Calculated properties

r2SCAN meta-GGA gives orthorhombic thallium copper protactinium sulfide TlCuPaS3 (space group Cmcm) a Pa-site μ_spin magnitude (incl. SOC) of 0.83 μB.

r2SCAN meta-GGA gives tetragonal PaRbO2S (space group P4mm) a shortest Pa–O bond length of 2.18 Å, a shortest Pa–S bond length of 2.69 Å and a shortest Rb–S bond length of 3.10 Å.

r²SCAN+SOC gives trigonal potassium lithium lead chloride KLiPbCl6 (space group P312) a spin splitting ΔEVB of 7 meV and a conduction-band spin splitting of 0.00 meV.

r²SCAN+U gives monoclinic strontium silver chromium fluoride SrAgCrF6 (space group P21/c) a heat of formation of -3.1 eV per atom.

r2SCAN meta-GGA gives tetragonal SrIrPdGa2 intermetallic (space group I-4m2) an average QTAIM atomic volume of Sr of 18.2 Å³, an average QTAIM atomic volume of Ir of 24.3 Å³, an average QTAIM atomic volume of Pd of 20.4 Å³ and an average QTAIM atomic volume of Ga of 17.2 Å³.

r2SCAN meta-GGA predicts that tetragonal Nb2VRh9 intermetallic (space group P4/mmm) has a volume-normalized absorption cross section of a small nanosphere in water (400–700 nm) of 6.3 μm²/μm³ and a volume-normalized absorption cross section of a small nanosphere in water (700–1350 nm) of 2.3 μm²/μm³.

r2SCAN meta-GGA gives TiNbCu2Si4 (space group P4mm) a volume-normalized absorption cross section of a small nanosphere in water (400–700 nm) of 10 μm²/μm³ and a volume-normalized absorption cross section of a small nanosphere in water (700–1350 nm) of 3.3 μm²/μm³.

r2SCAN meta-GGA predicts that monoclinic Ni3Cu2Zn4 intermetallic (space group C2/m) has an electric field gradient (EFG) Vzz at copper nuclei of 3.03 ×10²¹ V/m², an electric field gradient asymmetry η at the copper nucleus of 0.37, an abs(CQ) for Cu of 16.1 MHz and a frequency of the uppermost Cu NQR line of 8.23 MHz.